First-principles data

We ran LAK on r²SCAN geometries on an In atom (bonded to 5 O at 2.06 to 2.29 Å) in InGaZnO4 quenched into the amorphous state at 270 K ps⁻¹ (defect-free, quenched sample 8) (remark: such values missed their lab check, which had only other elements; a learned potential made the glass) and found that its ¹¹⁵In nuclear quadrupole coupling constant (C_Q) is 190 MHz.
When the reaction RuO(cod)* → Ru(cod)* + O* on Ru(0001) (cod: 1,5-cyclooctadiene) is calculated with rev-vdW-DF2, the TS Ru···O distance (bond cleavage) is 3.07 angstrom, the absolute value of the transition-state imaginary frequency, frozen slab is 48 1/cm, the net Bader charge of the adsorbate at the transition state is -0.68 e and the ZPE difference between transition state and initial state is -0.03 eV.
When the reaction Al(CH3CH(CH2)CH3)2* → Al(CH3CH(CH2)CH3)* + CH3CH(CH2)CH3* on Al-terminated θ-CuAl2(001) is calculated with r²SCAN+rVV10//rev-vdW-DF2 (remark: this method puts whole depositions too far uphill), the ΔrE for separately adsorbed species is -0.23 eV.
We ran rev-vdW-DF2//r²SCAN+rVV10 on 3-hexyne adsorbed on a-MoO3 surface (4.1 OH nm⁻²) representing the native oxide of molybdenum (1.46 nm² cell) (remark: not checked against measurements; one patch of a glass that a learned potential made) and found that its molecular E_ads, negative for exothermic adsorption is -0.50 eV.
We ran r²SCAN+rVV10 on a free-standing (112) film of 8 cation layers cut from tetragonal (P42/nmc) Hf0.5Zr0.5O2 (indexed on a 3.6 × 3.6 × 5.2 Å cell, Hf and Zr in alternate planes, with 3 × (O added as a peroxide) on each face per 37 Å² cell) (remark: not checked against measurements; it may have no barrier to the lower form; only metastable) and found that its mean bond length of peroxide O bound to 3 cations (at the face with the higher vacuum level) is 2.18 Å and its mean Bader charge of peroxide O bound to 3 cations (at the face with the higher vacuum level) is -0.78 e.
We ran LAK on an O vacancy in a stack of monoclinic ZrO2(010) between TiN(001) electrodes (6.5 Å from the electrode's outer plane at interface 2, in the monoclinic ZrO2, at a site bonded to 3 Zr, 9.2×10¹³ per cm²) (remark: one site in one model; not checked against measurements) and found that its defect formation energy for electrons exchanged with the electrode Fermi level, with respect to O2 molecules is 6.19 eV, its scavenging energy to move this site's O into the electrode (negative if favourable) (on an inner site of the electrode's N in its middle plane, which is pushed towards the interface or into it) is 7.83 eV, its O scavenging energy, site to pre-existing electrode N vacancy (negative if favorable) is 1.72 eV and its O transfer energy from this site to the nearer interface (negative = favourable) is 0.43 eV.
When the reaction Hf(NEtMe)4 → HfC12H32N4(H)* (in which the surface's O-H bond parts, with what it took from the surface in brackets; Hf(NEtMe)4 = tetrakis(ethylmethylamido)hafnium) on amorphous Al2O3 with 7.2 OH per nm² (2.22 nm² cell) is calculated with r²SCAN+rVV10 (remark: not checked against measurements; one patch of a glass that a learned potential made; the slab has a lower form), the energy change of reaction from isolated reactants to adsorbed products is -2.46 eV.
We ran r2SCAN on K2SrIn7 (Cmcm) (axes a < b < c) and found that its lattice parameter along the a axis is 5.058 angstrom, its unit cell dimension b is 12.031 angstrom and its unit-cell parameter c is 19.856 angstrom.
When PH3 adsorbed on Si0.5Ge0.5(100), with OH on each dimer's Si and H on its Ge, on alternate sides of the row (coverage 0.82 per nm², intact) is calculated with HSE06-D3//r²SCAN+rVV10 (remark: not checked against measurements; one random arrangement of the alloy), the E_ads (negative for stable adsorption) is -0.40 eV.
When an In atom (bonded to 5 O; 3.90 Å from the defect) at an O vacancy holding two H (charge +2; as one H on metal and a hydroxyl; the missing O was bonded to 2 In and 2 Zn; nearest metals In at 2.0 Å, Zn at 2.2 Å, In at 2.4 Å, Zn at 2.7 Å and Zn at 3.1 Å) in amorphous In-Ga-Zn-O (In:Ga:Zn = 3:1:1) is calculated with HSE06 on r²SCAN geometries (remark: such values missed their lab check, which had only other elements; a learned potential made the glass), the ¹¹⁵In nuclear quadrupole coupling constant (C_Q) is 313 MHz.
We ran rev-vdW-DF2 on an adlayer of CH2CHCH2 on Si-terminated PtSi(011) (axes b < a < c) (1.58 nm² cell) (remark: not checked against measurements; the surface itself rearranges; a forced packing, past saturation) and found that its adsorbate formation energy averaged over the layer, 8.2 nm⁻², with chemical potentials set by CH4(g) and H2(g) is 3.15 eV and its adsorbate formation energy averaged over the layer, 8.9 nm⁻², with chemical potentials set by CH4(g) and H2(g) is 3.41 eV.
When an ordered alloy formed by replacing 1 out of every 6 Al atoms with Ga in AlN (P63mc) (wurtzite structure, neutral Al5GaN6 cell of symmetry P31m, in tension along [0001], other stresses relaxed) is calculated with RPBE (remark: not checked against measurements; earlier instabilities weren't tested), the ideal tensile strength σ_ideal at the first Cauchy stress maximum is 33.6 GPa, the nominal tensile strain at the stress maximum is 14.1 % and the Δσ_ideal/σ_ideal(pure host) is -5.4 %.